{"compound": "a-HfO2 between two TiN(001) contacts (5.2 extra O/nm²)", "system": "O atom (bonded to 1 H at 0.97 Å, 1 Ti at 2.00 Å and 1 Hf at 2.39 Å; bonded to the added H; 2.1 Å into the amorphous HfO2 from the electrode's outer plane) at interstitial H (2.4 Å into the amorphous HfO2 from the electrode's outer plane) in a stack", "method": "LAK ΔSCF on r2SCAN geometries", "remark": "atoms' shifts narrowly missed their lab check; one small model of the interface; the stack has a lower, rebuilt form; the oxide's binding energies are probably too high", "O 1s binding energy relative to the Fermi level, calibrated to one measured line [eV]": 531.30}
{"compound": "aluminium nitride", "space_group": "P63mc", "system": "Al recoil, wurtzite structure, bonded to 4 N, 192-atom cell at 0 K, kicked along [-0.51 0.89 -0.38 -1], 42° from pointing at a bonded neighbour, on a line that passes 0.5 Å from the N atom 4.3 Å ahead, one trajectory after a recoil of 51.4 eV", "method": "RPBE on r2SCAN geometries", "remark": "not checked against measurements", "maximum potential energy along the trajectory relative to the perfect crystal [eV]": 35.05}
{"compound": "IrH(PF3)4* dissociation into IrH(PF3)3* and PF3* on Ir(111)", "method": "optB88-vdW//rev-vdW-DF2", "remark": "the same calculation in rev-vdW-DF2 missed its lab check; no saddle, as the path falls straight to the products; further bonds break past the saddle", "maximum energy along the proposed reaction path, relative to the adsorbed reactant [eV]": 0.19, "apparent activation energy along the proposed path, relative to the reactant in the gas phase [eV]": -0.70}
{"compound": "3C-SiC (F-43m) at a substitutional Al doping level of 7.6×10²⁰/cm³ (1.56% of C sites)", "system": "periodic array of neutral dopants, at the undoped r2SCAN lattice, no spin-orbit coupling", "method": "TASK on r2SCAN geometries", "remark": "not checked against measurements", "doping-induced shift of the lowest level of the split conduction band edge (minority spin) [eV]": -0.056, "spectral weight of the lowest level of the split conduction band edge (minority spin) [%]": 31, "change in energy with doping of the next-to-lowest level split from the bottom of the conduction band, for minority spin [eV]": 0.047, "minority-spin spectral weight of the second-lowest CBM sublevel [%]": 66}
{"compound": "clean Mo(110)", "system": "reaction Mo(cht)(CO)3 → Mo(cht)(CO)2* + CO* (Mo(cht)(CO)3 = tricarbonyl(cycloheptatriene)molybdenum), 1.12 nm² cell, gas at 10 Pa", "method": "transition-state theory on r2SCAN+rVV10", "remark": "this method missed its lab check on sticking probabilities; a higher saddle may lie on the way", "log10 k_r (reverse reaction, k_r in s⁻¹) at 250 °C": 6.1}
{"compound": "Se on S's site in free-standing monolayer 1T-PtS2", "method": "rev-vdW-DF2", "remark": "not checked against measurements", "charge-neutral formation energy, solid Se and α-S references [eV]": 0.10}
{"compound": "h-boron nitride", "space_group": "P63/mmc", "system": "N-site Br (Br_N)", "method": "r2SCAN+rVV10 with HSE06 band edges", "most positive stable charge state [e]": 2, "minimum stable charge q_min [e]": -2}
{"compound": "(111) surface of TiN with a full oxygen overlayer where the next nitrogen layer would lie and hydrogen on every third oxygen atom", "system": "O atom (bonded to 3 Ti of the surface) of adsorbed atomic O, coverage 1.08 per nm²", "method": "RPBE ΔSCF on r2SCAN+rVV10 geometries", "remark": "not checked against measurements; an idealized termination; a bond of the surface opens", "O 1s CLS relative to O coordinated to 2 H in an isolated H2O molecule, with the pre-adsorption surface work function added [eV]": -5.99}
{"compound": "MoSi2", "system": "step along [1-11] on the (110) surface, C11b structure, unreconstructed, one layer high, from the vicinal (4 3 -1) surface with terraces 13.7 Å wide, third lowest-energy edge termination in PBEsol at midway chemical potentials, whose least coordinated atom is Mo with 5 neighbours, with 1 fewer Si atom per period than the crystal and its terraces would have", "method": "RPBE on rescaled PBEsol geometries", "remark": "such dipoles came out smaller than the few measured ones", "step dipole moment per repeat unit (positive when it reduces the work function) [D]": 0.462}
{"compound": "gas-phase dissociative ionization e⁻ + AlMe2Et → AlMeEt⁺ + CH3 + 2 e⁻", "method": "CCSD(T)//ωB97X-D3(BJ)", "remark": "not checked against measurements", "E_th (thermochemical, 0 K) [eV]": 9.64}
{"compound": "Ru(0001), with a quarter layer of O in hcp hollows (2×2)", "system": "reacted SiH(NMe2)3 (split into C6H18N3Si (on O) and H (on Ru)), coverage 0.99 per nm²", "method": "r2SCAN on r2SCAN+rVV10 geometries", "remark": "other products may be lower", "work function after adsorption [eV]": 3.64}
{"compound": "gaseous YCl2(NMe2)", "method": "PBE0-D3(BJ)", "central-atom-to-ligand Y-Cl distance [angstrom]": 2.469, "central-atom-to-ligand Y-N distance [angstrom]": 2.090, "IAO atomic charge at the Y center [e]": 1.29, "Bader charge of the central Y atom [e]": 2.11}
{"compound": "missing O atom with S added, near the boundary of amorphous Al2O3 on amorphous InGaZnO4", "system": "0.7 Å into the amorphous InGaZnO4 from interface 2", "method": "TASK", "remark": "one site in one model; a metastable level in HSE06; the glass itself may hold the carrier; the same calculation in HSE06 missed its lab check", "defect level (+1/0) above E_V of a-InGaZnO4 [eV]": 0.15}
{"compound": "gaseous RuF(CO)4⁺", "system": "singlet, cation of: tetracarbonylfluororuthenium", "method": "ωB97X-D3(BJ)", "E_ZPE [eV]": 0.996}
{"compound": "gas-phase dissociative ionization e⁻ + ZrEtCl3 → ZrEtCl2⁺ + Cl + 2 e⁻", "method": "r2SCAN-D4//ωB97X-D3(BJ)", "remark": "not checked against measurements", "E_th (thermochemical, 0 K) [eV]": 11.84}
{"compound": "dissociative electron ionisation of an isolated RhBr3 molecule into RhBr2⁺, atomic bromine and 2 outgoing electrons", "method": "B2GP-PLYP-D3(BJ)//ωB97X-D3(BJ)", "remark": "not checked against measurements; a ground state's spin is unsure; spin-contaminated", "E_th (thermochemical, 0 K) [eV]": 11.64}